Task: estimate the r2SCAN+rVV10 result for the 121Sb Mössbauer effect in RhRuSb$_6$ (C2/m).
Answer: mean isomer shift against InSb -0.51 mm/s

Q: What does r2SCAN give for AuIrLaGe$_2$ (P4/nmm)?
A: The nearest neighbours (Ir–Ge) is 2.40 Å, the nearest neighbours (Au–Ge) is 2.67 Å and the nearest neighbours (La–Ge) is 3.30 Å.

Task: estimate the HSE06 result for V$_2$OF$_5$ (C2).
Answer: theoretical least direct gap 2.85 eV

Task: estimate the r2SCAN result for AlAu$_3$La$_2$ (Pmm2).
Answer: interband ε2 (3 eV) 6.7 and interband ε2 (5 eV) 7.2

Q: What does r2SCAN+rVV10 shifted to the HSE06 gap give for C6H4O2NCl (P-1)?
A: The onset of direct absorption at 1 per μm is 4.22 eV, the theoretical onset above band gap is 0.14 eV, the onset of direct absorption at 10 per μm is 4.42 eV, the direct absorption at 589 nm is 0.00 per μm and the efficiency of an ideal solar cell 0.5 μm thick by direct absorption is 0.0 %.

Task: estimate the r2SCAN+rVV10 result for C$_{13}$H$_{11}$ClN$_2$O$_2$ (P$\bar{1}$).
Answer: electrons per atom (filled shells, C 2p) 2.7, band centre from the valence band top (filled shells, C 2p) -5.02 eV, electrons per atom (filled shells, H 1s) 0.6, band centre from the valence band top (filled shells, H 1s) -5.89 eV, electrons per atom (filled shells, O 2p) 4.7 and band centre from the valence band top (filled shells, O 2p) -3.14 eV

Q: What does r2SCAN give for Pt$_2$MoSi$_3$ (Pmc2$_1$)?
A: The energy of formation is -0.65 eV per atom.

Q: What does r2SCAN shifted to the HSE06 gap give for TiNpCaO$_6$ (P$\bar{3}$1c)?
A: The refractive index at long wavelengths is 2.09, the electronic permittivity is 4.38, the refractive index at 589 nm is 2.15, the birefringence at long wavelengths is 0.252, the birefringence at 589 nm is 0.282 and the Abbe number is 25.